{"formula": "InIr2Ta2Sb", "sg": "I-42d, #122", "xc": "r2SCAN + SOC", "valence spin splitting [meV]": 0.00, "valence spin splitting coefficient α [eV Å]": 0.06, "conduction spin splitting [meV]": 0.00}
{"formula": "GeSbF5", "sg": "P1, #1", "xc": "r2SCAN + SOC", "valence spin splitting [meV]": 0.00, "conduction spin splitting [meV]": 180}